Calculated properties

Within r2SCAN, CuVMo3S8 (P21/c, monoclinic) is found to have a density of 4.76 g/cm³, an energy above competing phases of 35 meV/atom and a cohesive energy of 4.70 eV/atom.
Within r2SCAN, Rb2Mg2(SO4)3 (P213, cubic) is found to have a bulk modulus of 61 GPa.
Within r2SCAN, Be9C3N2 (P2/m, monoclinic) is found to have a density of 2.54 g/cm³, an energy above competing phases of 44 meV/atom and a cohesive energy of 5.33 eV/atom.
Within r2SCAN, the YCoSi2(0001) surface (P63/mmc, hexagonal) (non-spin-polarized) is found to have a surface energy of 1.8 J/m².
Within PBE0, EuZr6WO16 (P1, triclinic) is found to have a formation energy of -3.3 eV per atom.
SrBeBiH (P-3m1, trigonal) was studied in G0W0 with spin-orbit coupling, where its theoretical band gap equals 0.9 eV.
Sc2TeSe2 (R-3m, rhombohedral) was studied in r2SCAN+rVV10, where its density equals 4.73 g/cm³ and its cohesive energy equals 4.98 eV/atom.
Within r2SCAN+rVV10, TlErTe2 (R-3m) is found to have a formation energy of -1.2 eV per atom.
Within HSE06, Co2RuO6 (R-3, rhombohedral) is found to have a theoretical least direct gap of 2.32 eV.
Within r2SCAN, interstitial He in Th4Ru3 (I-43d) is found to have a binding energy of one added He atom of -1.99 eV, a volume that one added He atom takes up of 7.3 Å³ and a change of the cell's net moment with one He atom added of 0.00 μB.
Na2Ra3HgAs2S2 (P-3m1, trigonal) was studied in r2SCANh, where its magnetic moment equals 0.0 μB per atom.
Within r2SCAN, KTa14Nb4Se4 (P4/mmm) is found to have a shear modulus of 42 GPa and a Young's modulus of 107 GPa.
CuTaSe2 (Pnnm, orthorhombic) was studied in r2SCAN+rVV10, where its formation energy equals -0.6 eV per atom.
Li10Ca5SnSi4S20 (I222) was studied in r2SCAN+rVV10, where its density equals 2.44 g/cm³ and its cohesive energy equals 4.29 eV/atom.
Within r2SCAN+rVV10, Ba4MnCu4Ga (P2/m) (remark: the magnetic order is undecided) is found to have a magnetic moment of 0.0 μB per atom.
Within r2SCAN, VRu8Si7 (Pm-3m, cubic) is found to have a volume of 12 Å³ per atom.